DFT results

Calculations on the (001) surface plane of wolframite-type WMnO4 (slab thickness = 5.0 Å) with PBEsol yield an IP of 5.81 eV. Calculations on a sheet of Ni2SeTe in R3m (4 layers) with PBE+D3(BJ) yield a cleavage energy of 0.80 J m-2. Calculations on a neutral Si vacancy (site 1 of 4) in Sn2Si4C5Ge in P3m1 (36-atom cell, from the pure elements) with LDA (remark: doubtful: it includes the strain energy of another functional's geometry) yield a formation energy E_f of -0.18 eV. Calculations on a neutral beryllium-on-manganese antisite defect (site 1 of 2) in intermetallic Ti8Mn4Be3Os in Pm-3m, cubic (32-atom supercell) with PBE yield a mean density of states in a window of roughly ±0.4 eV centred on E_F of 0.672 states/eV per atom. Calculations on the (001) surface of rock-salt InN in Fm-3m (11.8 Å film) with PBE (remark: doubtful) yield a work function Φ of 4.29 eV. With optB88-vdW, we obtain for the (11-20) surface plane of WC-type NbN (slab thickness = 8.8 Å) (remark: doubtful: it includes the strain energy of another functional's geometry) a surface energy per unit area of 3.25 J m-2. Calculations on ordered ZnSn0.5Ge0.5N2 in Pc, monoclinic with PBE yield a direction-averaged hole mass m_h (harmonic mean) of 0.339 m₀. With EAM (force field), we obtain for intermetallic Ti3Cu2Al in Pmmn, orthorhombic (remark: doubtful: it relaxed to a cell whose proportions differ from the given one's by over 8%) an incompressibility of 82 GPa. Calculations on Fe2SbAsS2 in Pc with MACE-MPA-0 (machine-learned potential) yield a mean atomic volume of 15.5 A^3/atom. With rVV10, we obtain for a (111) surface slab of Cr (thickness ≈ 11 Å, Mn substituted for the outermost Cr) a work function Φ of 4.62 eV. With PBEsol, we obtain for intermetallic W6Mo in C2/m, monoclinic a mean density of states in a window of roughly ±0.4 eV centred on E_F of 0.488 states/eV per atom. With PBEsol+D3, we obtain for a (110) surface slab of BeAlB (beryllium aluminum boride) (thickness ≈ 9 Å, Zn substituted for the outermost Al) a work function Φ of 4.96 eV. With r2SCAN+rVV10, we obtain for the (11-20) surface plane of C2Si in P3m1, trigonal (slab thickness = 4.4 Å) (remark: doubtful: the gap is so narrow that the bands may be crossed or inverted) a calculated E_g (direct) of 0.066 eV. With PBEsol, we obtain for the (001) surface of W2MoSi6 in C222 (19.9 Å film) a work function Φ of 4.32 eV. Calculations on AgInSTe in R3m with PBEsol yield a mean density of states in a window of roughly ±0.4 eV centred on E_F of 0.363 states/eV per atom. Calculations on a substitutional sulfur impurity at the nitrogen site in GaN (gallium nitride) (1/18 substitution) with PBEsol yield a lattice parameter along the a axis of 3.223 angstrom, a cell parameter along the c axis of 5.270 angstrom, a mean distance between the dopant and its 4 nearest neighbours of 2.276 angstrom and a relative change in mean atomic volume of 4.351 %. Calculations on the (110) surface plane of Li2ClF in P4/mmm, tetragonal (slab thickness = 11.8 Å) with r2SCAN+D3(BJ) yield a conduction band minimum below the vacuum level of 0.64 eV. Calculations on the (100) surface plane of D0a Ni3Ta (slab thickness = 8.5 Å) with LDA yield a mean density of states in a window of roughly ±0.2 eV centred on E_F of 0.708 states/eV per atom. With PBEsol, we obtain for a neutral sulfur-site vacancy (next to 1 Cd and 3 Mg) in Cd2MgS3 (cadmium magnesium sulfide) in P3m1, trigonal (24-atom supercell) a mean outward relaxation of the nearest neighbours around the defect of -0.206 angstrom and a maximum host-atom displacement of 0.781 angstrom. Calculations on the (010) surface plane of ordered GeS0.2Te0.8 in Cm, monoclinic (slab thickness = 4.1 Å) with HSE06@PBE yield a conduction band minimum below the vacuum level of 3.80 eV. Calculations on the (100) surface plane of PbCaB4C4 in I422, tetragonal (slab thickness = 8.1 Å) with HSE06@PBE yield a calculated band gap E_g of 0.84 eV. With PBE, we obtain for a sheet of Y2C2IBr a mean density of states in a window of roughly ±0.4 eV centred on E_F of 0.247 states/eV per atom. With PBE+D3(BJ), we obtain for a neutral gallium-on-selenium antisite defect (site 1 of 2) in ordered GaSe0.5S0.5 in P-3m1, trigonal (48-atom supercell, elemental reference states) (remark: doubtful) a formation energy E_f of 3.13 eV. Calculations on ordered Ta0.5Nb0.5N in P3m1, trigonal with PBE (remark: doubtful: it includes the strain energy of another functional's geometry) yield an E_f of -1.11 eV/atom.